Calculated properties

(Ca, Ta) co-doped layered hexagonal GaN with 33.3% Ca and 16.7% Ta on the cation sites, layers held flat, fully relaxed, single Ga24Ca16Ta8N48 SQS / r²SCAN+rVV10 / ECN(N) 3.7 / average bond length lav of N 2.066 Å
Mg-V codoped zincblende AlN with 4.17% and 2.08% of the cations replaced, respectively, fully relaxed, single Al45Mg2VN48 SQS / r²SCAN+rVV10 / ECN(N) 3.9 / average bond length lav of N 1.892 Å
(Zn, Si) co-doped layered hexagonal AlN with 8.33% Zn and 8.33% Si on the cation sites, layers held flat, on a wurtzite-phase (0001) template at +2% epitaxial strain, single quasirandom Al40Zn4Si4N48 supercell / r²SCAN+rVV10 / ECN(N) 3.8 / average bond length lav of N 1.861 Å
zinc blende Ga0.75Sc0.25N with Al on 33.3% of the cation sites, stress-free, one quasi-random Ga20Al16Sc12N48 cell / r²SCAN+rVV10 / ECN(N) 3.9 / average bond length lav of N 1.958 Å
wurtzite Ga0.75Sc0.25N with Al on 50% of the cation sites, stress-free, one quasi-random Al24Sc12Ga12N48 cell / r²SCAN+rVV10 / ECN(N) 3.8 / average bond length lav of N 1.945 Å
rock-salt GaN co-doped with 33.3 at.% Zn and 16.7 at.% Nb (cation basis), fully relaxed, single Ga24Zn16Nb8N48 SQS / r²SCAN+rVV10 / ECN(N) 5.5 / average bond length lav of N 2.127 Å
wurtzite Al0.67Sc0.33N with Mg on 4.17% of the cation sites and O on 4.17% of the anion sites, stress-free, one quasi-random Al30Sc16Mg2N46O2 cell / r²SCAN+rVV10 / ECN(N) 3.8 / average bond length lav of N 1.947 Å / ECN(O) 3.8 / average bond length lav of O 1.995 Å
aluminum-doped wurtzite Ga0.75Sc0.25N (8.33% of cation sites), fully relaxed, single Ga32Sc12Al4N48 SQS / r²SCAN+rVV10 / ECN(N) 3.9 / average bond length lav of N 1.973 Å
Zn-Zr codoped zincblende AlN with 12.5% and 12.5% of the cations replaced, respectively, fully relaxed, single Al36Zn6Zr6N48 SQS / r²SCAN+rVV10 / ECN(N) 3.9 / average bond length lav of N 1.926 Å
tetragonal (P42/nmc) HfO2 with V on 6.25% of the cation sites and N on 3.12% of the anion sites, stress-free, one quasi-random Hf30V2O62N2 cell / r²SCAN+rVV10 (remark: the tetragonal cell is distorted, and is tetragonal only on average) / ECN(N) 1.1 / average bond length lav of N 1.710 Å
Ti-doped layered hexagonal Al0.75Sc0.25N with charge-compensating cation vacancies (Ti on 18.8%, vacancies on 6.25% of cation sites), layers held flat, fully relaxed, single Al24Sc12Ti9N48 SQS / r²SCAN+rVV10 / ECN(N) 4.2 / average bond length lav of N 1.997 Å
Mg-Si co-doped wurtzite GaN with 16.7% Mg and 16.7% Si on the cation sites, (0001) film, εxx = εyy = -2%, single SQS cell (Ga32Mg8Si8N48) / r²SCAN+rVV10 / ECN(N) 3.7 / average bond length lav of N 1.888 Å
(Nb, N)-codoped Pbcn HfO2 with 12.5% of the cations replaced by Nb and 6.25% of the anions by N, fully relaxed, single Hf28Nb4O60N4 SQS / r²SCAN+rVV10 / ECN(N) 2.4 / average bond length lav of N 1.971 Å
rock-salt AlN co-doped with 16.7 at.% Zn and 8.33 at.% Ta (cation basis), fully relaxed, single Al36Zn8Ta4N48 SQS / r²SCAN+rVV10 / ECN(N) 5.7 / average bond length lav of N 2.053 Å
Lu-doped rocksalt Al0.75Sc0.25N with 12.5% of the cation sites substituted, fully relaxed, single Al30Sc12Lu6N48 SQS / r²SCAN+rVV10 / ECN(N) 5.7 / average bond length lav of N 2.116 Å
Li-V co-doped wurtzite AlN with 8.33% Li and 8.33% V on the cation sites, fully relaxed, single Al40Li4V4N48 SQS / r²SCAN+rVV10 (remark: only r2SCAN+rVV10 found the lowest electronic state) / ECN(N) 3.8 / average bond length lav of N 1.884 Å
Ca-Ti co-doped wurtzite AlN with 16.7% Ca and 16.7% Ti on the cation sites, (0001) film, εxx = εyy = +2%, single SQS cell (Al32Ca8Ti8N48) / r²SCAN+rVV10 / ECN(N) 3.5 / average bond length lav of N 1.933 Å
layered hexagonal Al0.67Sc0.33N alloyed with Gd (2.08% of the cation sublattice), flat layers imposed, fully relaxed, single Al31Sc16GdN48 SQS / r²SCAN+rVV10 / ECN(N) 4.5 / average bond length lav of N 2.021 Å
Ge-doped zinc-blende Al0.75Sc0.25N (12.5% of cation sites) with 4.17% compensating cation vacancies, fully relaxed, single Al28Sc12Ge6N48 SQS / r²SCAN+rVV10 / ECN(N) 3.6 / average bond length lav of N 1.924 Å
Zn-Hf co-doped wurtzite AlN with 16.7% Zn and 16.7% Hf on the cation sites, (0001) film, εxx = εyy = -1%, single SQS cell (Al32Zn8Hf8N48) / r²SCAN+rVV10 / ECN(N) 3.8 / average bond length lav of N 1.927 Å
cubic (B1) Al0.75Sc0.25N with 18.8% Zn on the cation sublattice and 6.25% compensating vacancies on the N sublattice, fully relaxed, single Al27Sc12Zn9N45 SQS / r²SCAN+rVV10 / ECN(N) 5.5 / average bond length lav of N 2.076 Å
layered hexagonal Al0.83Sc0.17N alloyed with In (4.17% of the cation sublattice), flat layers imposed, fully relaxed, single Al38Sc8In2N48 SQS / r²SCAN+rVV10 / ECN(N) 4.5 / average bond length lav of N 1.987 Å
cubic (B1) Al0.75Sc0.25N with 12.5% Zn on the cation sublattice and 4.17% compensating vacancies on the N sublattice, fully relaxed, single Al30Sc12Zn6N46 SQS / r²SCAN+rVV10 / ECN(N) 5.7 / average bond length lav of N 2.078 Å
tetragonal P42/nmc ZrO2 co-doped with Ta on 12.5% of cation sites and N on 6.25% of anion sites, fully relaxed, single Zr28Ta4O60N4 SQS / r²SCAN+rVV10 / ECN(N) 2.6 / average bond length lav of N 2.040 Å